DFT results

| Crystal | Symmetry | Case | Functional | Result | measured |
|---|---|---|---|---|---|
| MgC2 | P42/mnm | - | DFT-HSE06 | cell length a 3.928 Å; length of lattice vector c 4.948 Å; crystallographic density Dx 2.102 g/cm^3; average nearest-neighbor distance 1.547 Å; smallest interatomic separation 1.242 Å | a = 3.92, c = 5.02 Å (tetragonal), density = 2.07 g/cm³ (tetragonal) |
| Cu2ZnSnSe4 | I-42m | Cd substituting for Cu, 1 in 8 | DFT-r2SCAN | cell length a 5.757 Å; length of lattice vector c 11.48 Å; average bond length at the dopant site (4 nearest neighbors) 2.630 Å; relative change in volume per atom 2.923 % | - |
| PtNiCu3 | C2 | Pd substituting for Ni, 1 in 7 | DFT-r2SCAN | cell length a 4.435 Å; unit cell dimension b 12.97 Å; length of lattice vector c 2.659 Å; average bond length at the dopant site (12 nearest neighbors) 2.610 Å; relative change in volume per atom 1.139 % | - |
| Ag3VS3Se | R3m | point defect Mg_Ag, 1 in 12 | DFT-HSE06 | cell length a 8.757 Å; length of lattice vector c 10.28 Å; average bond length at the dopant site (4 nearest neighbors) 2.472 Å; relative change in volume per atom 0.144 % | - |